Computed values

crystal & space group & theory & remark & result \\
\hline
InGa2AlSe6 & Cm & HSE06@PBE & - & calculated smallest direct gap 0.993 eV \\
Hf₂N₂Se & P3̄m1 & TPSS & - & volume 15.0 Å³ per atom \\
Sn₄SSe₃ & Pm & vdW-DF-cx & doubtful & hole mass (harmonic mean over directions) 0.335 m_e \\
NaReS4 & I41/amd & SevenNet-0 (machine-learned potential) & doubtful: it relaxed to a cell whose proportions differ from the given one's by over 8% & volume 25.9 Å³ per atom \\
SnPbCl₄ & P2/m & DFT-LDA & - & mean electron mass 0.52 electron masses \\
In₄AlP₅ & R3m & r2SCAN+rVV10 & - & hole mass (harmonic mean over directions) 0.225 m_e \\
K2MgMnF6 & C2/m & PET-OMat-S+D3(BJ) (machine-learned potential) & - & lowest optical phonon at the zone centre (negative if imaginary) 83.16 cm⁻¹ \\
Ga₄AlAs₂Sb₃ & R3m & PET-MAD-S 1.6 (machine-learned potential) & without LO-TO splitting & top optical phonon 361 cm⁻¹ \\